Cu₃SbTe₄ in P4̄3m
functional: DFT (r2SCAN)
heat of formation: -0.09 eV/atom

Pd₅Al₃ in Cmmm
functional: DFT (PBEsol)
cell volume per atom: 14.1 Å3/atom

Ta₂WN₃ in Amm2
functional: HISS+SOC
calculated VBM–CBM gap: 0.00 eV

gamma-TeO₂ in P2₁2₁2₁, +4.5% shear strain between [010] and [001]
functional: DFT (LDA)
remark: doubtful: it relaxed to a cell whose proportions differ from the given one's by over 8%
E(ε) − E(0): 5.077 meV/atom
shear stress: 2.593 GPa